When NaCuTiSeS2 [Cmcm] is calculated with DFT-r2SCAN, the Cu 3d PDOS at E_F (states/eV/Cu atom) is 0.034, the Ti 3d PDOS at E_F (states/eV/Ti atom) is 0.61, the Se 4p PDOS at E_F (states/eV/Se atom) is 0.067 and the S 3p PDOS at E_F (states/eV/S atom) is 0.040.